We ran r2SCAN on NaFe4B4 (P4_2/n, #86) and found that its atomic volume is 10.3 Å3/atom.
When FeRh2Cd (P4/mmm, #123) is calculated with PBEsol+DMFT at 600 K with a fixed double counting, the magnetic-ion contribution to the states at the poorer edge of the DMFT gap (0 if there is no gap or a wide band sets it) is 0.00 % and the average long-lived magnetic moment of the Fe atoms from DMFT is 2.93 μB.
When RhGe (Pnma) is calculated with r2SCAN, the ρ is 9.64 g/cm^3, the E_compound − E_competing phases is -59 meV per atom, the atomization energy per atom is 5.21 eV per atom and the Fermi-level density of states is 0.46 per eV per atom. In experiments on it, the density is 9.8 g/cm³.
When Ga2SiSe (Pna2_1, #33) is calculated with r²SCAN+rVV10, the bulk modulus K is 66 GPa.